Task: estimate the r2SCAN+rVV10 result for the etch step Cl2(g) → Cl (on 1 Hf and 1 O) + Cl (on 1 Hf) (Cl2 breaking its Cl-Cl bond) on bare monoclinic HfO2(-111) (1.31 nm² cell) (remark: the saddle covers only a later part of the step).
Answer: Bader charge of the reacting Hf atom at the transition state 2.65 e and Bader charge of the reacting O atom at the transition state -0.97 e